Simulation summary

* Sr2H2BrI [P4mm, tetragonal], neutral I on the Br site, simulation box of 24 atoms: DFT-r2SCAN mean outward relaxation of the nearest neighbours around the defect 0.021 angstrom, largest displacement of a host atom 0.086 angstrom
* K2TlAgH4 [Imm2, orthorhombic]: DFT-PBEsol atomic volume 18 Å^3/atom